crystal	space group	method	result
monoclinic Zn₃Pt₂Sr₂	No. 12	r2SCAN	first-neighbor distance r(Pt–Zn) 2.58 Å; first-neighbor distance r(Sr–Pt) 3.07 Å
Cu5PdS4	Pmmn	r2SCAN	first-neighbor distance r(Cu–S) 2.20 Å; first-neighbor distance r(Pd–S) 2.43 Å
orthorhombic Al₅PdNiLa	No. 44	r2SCAN	first-neighbor distance r(Ni–Al) 2.27 Å; first-neighbor distance r(Pd–Al) 2.39 Å; first-neighbor distance r(La–Ni) 3.22 Å
rhombohedral Rh₃Y₄	No. 166	r2SCAN	first-neighbor distance r(Y–Rh) 2.93 Å
monoclinic C₁₁H₉BrO₄	No. 4	r2SCAN+rVV10	first-neighbor distance r(C–H) 1.08 Å; first-neighbor distance r(C–O) 1.22 Å; NN C–C separation 1.35 Å; first-neighbor distance r(C–Br) 1.89 Å
MnTiS4	C2/m	r2SCAN+rVV10	first-neighbor distance r(Mn–S) 2.35 Å; first-neighbor distance r(Ti–S) 2.41 Å
orthorhombic SnPdAgS₄	No. 74	r2SCAN	first-neighbor distance r(Pd–S) 2.42 Å; first-neighbor distance r(Ag–S) 2.45 Å; first-neighbor distance r(Sn–S) 2.53 Å
FeP2TeO8	P-1	r2SCAN+U	first-neighbor distance r(P–O) 1.50 Å; first-neighbor distance r(Fe–O) 1.93 Å; first-neighbor distance r(Te–O) 1.95 Å
CaYPt	P-62m	r2SCAN	first-neighbor distance r(Y–Pt) 2.87 Å; first-neighbor distance r(Ca–Pt) 3.13 Å
rhombohedral RuCo₃Sb₁₂	No. 148	r2SCAN	first-neighbor distance r(Co–Sb) 2.52 Å; first-neighbor distance r(Ru–Sb) 2.61 Å
tetragonal GaSr₂O₃Cl	No. 129	r2SCAN	first-neighbor distance r(Ga–O) 1.87 Å; first-neighbor distance r(Sr–O) 2.45 Å; first-neighbor distance r(Sr–Cl) 2.99 Å
tetragonal ordered Mg₀.₅Zn₀.₅Cu	No. 123	r2SCAN	first-neighbor distance r(Cu–Zn) 2.52 Å; first-neighbor distance r(Mg–Cu) 2.71 Å
rhombohedral IrBaF₆	No. 166	r2SCAN	first-neighbor distance r(Ir–F) 1.94 Å; first-neighbor distance r(Ba–F) 2.80 Å
rhombohedral TlH₃Cl₆	No. 160	r2SCAN+rVV10	first-neighbor distance r(H–Cl) 1.29 Å; first-neighbor distance r(Tl–Cl) 2.63 Å
monoclinic PtNiCo	No. 11	r2SCAN	NN Ni–Ni separation 2.45 Å; first-neighbor distance r(Co–Ni) 2.52 Å; first-neighbor distance r(Ni–Pt) 2.53 Å
hexagonal PbKAs	No. 186	r2SCAN+rVV10	first-neighbor distance r(Pb–As) 2.82 Å; first-neighbor distance r(K–As) 3.23 Å